Ir (Fm-3m), Br diffusing interstitially, P_Br2 = 1 bar, hypothetical dilute solution with compound formation suppressed
functional: RPBE + harmonic transition-state theory on rescaled r2SCAN geometries and vibrations
remark: not checked against measurements; the small cell strains the interstitial, raising its energy; the small cell strains the saddle, raising its energy
log10 P (permeability in atoms/m/s, T = 100 °C): -143.7
log10 P (permeability in atoms/m/s, T = 400 °C): -71.8
log10 P (permeability in atoms/m/s, T = 800 °C): -38.4